Computed values

Task: estimate the ωB97M-V//ωB97X-D3(BJ) result for the gas-phase silylation BCl3 + SiH4 → BCl2SiH3 + HCl (remark: not checked against measurements).
Answer: ΔH of reaction at 298 K 94.2 kJ mol⁻¹, reaction Gibbs energy ΔrG at 100 °C and 1 bar 81.2 kJ mol⁻¹, reaction Gibbs energy ΔrG at 200 °C and 1 bar 77.9 kJ mol⁻¹, reaction Gibbs energy ΔrG at 300 °C and 1 bar 74.5 kJ mol⁻¹ and reaction Gibbs energy ΔrG at 400 °C and 1 bar 71.0 kJ mol⁻¹

Q: What does PBE0-D3(BJ) give for the gas-phase reaction TiCl3(OMe) → TiHCl3 + HCHO (remark: not checked against measurements)?
A: The enthalpy change of the reaction at 298 K is 285.0 kJ mol⁻¹ and the molar reaction entropy Δ_rS_m at 298 K and 1 bar is 152 J/(mol K).